Calculated properties

crystal & space group & case & theory & strain energy [meV per atom] & average in-plane normal stress (+ tensile, − compressive) [GPa] \\
\hline
wurtzite SiGe & P63mc & +1.2% biaxial strain in the (0001) plane & SevenNet-l3i5 (machine-learned potential) & 2.956 & 1.764 \\